Simulation summary

Calculations on SrCaNCl (space group R-3m, no. 166) (start: r²SCAN) with GW (G0W0 from r2SCAN) yield a calculated bandgap energy of 3.66 eV.
Calculations on CaBe2As2 (space group P-3m1, no. 164) with DFT-r2SCAN yield a crystallographic density D_x of 3.91 g/cc and an E_hull (compound itself excluded from the hull) of -160 meV atom⁻¹.
Calculations on LiSmSn2 (space group Cmcm, no. 63) with the learned potential PET-OMat (at r2SCAN's structures) yield an energy of formation ΔE_f from a machine-learned interatomic potential of -0.548 eV per atom, an energy above the mixture or the other candidate (machine-learning potential) of 55 meV atom⁻¹ and a machine-learned force field (MLFF) pressure in the DFT-optimised unit cell of 0.5 GPa.
With r2SCAN+rVV10, we obtain for KMnIn2Cl5 (space group P4/mmm, no. 123) a calculated bandgap energy of 2.95 eV.